{"compound": "Si-O bond breaking by F⁻(aq) in SiO2 modeled as a Si(OSiH3)F2-OSiH3 cluster", "system": "with 3 extra explicit water molecules and 1 M etchant, via an associative route", "method": "ωB97M-V/SMD//B3LYP-D4", "remark": "this method missed its lab check", "electronic energy of the entrance-channel complex relative to the separated-reactant asymptote [kJ mol⁻¹]": -52.7, "electronic energy of TS1 (Si–F bond formation) relative to the isolated reactants [kJ mol⁻¹]": -56.6, "electronic energy of formation of the first intermediate (adduct) from the isolated reactants [kJ mol⁻¹]": -88.8, "relative electronic energy of TS2 (Si–O bond forming, separated reactants = 0) [kJ mol⁻¹]": -68.4, "electronic energy of the adduct intermediate IM2 with respect to the separated reactants [kJ mol⁻¹]": -85.7, "electronic energy of TS3 (3 H transfers) relative to the separated reactants [kJ mol⁻¹]": -36.3}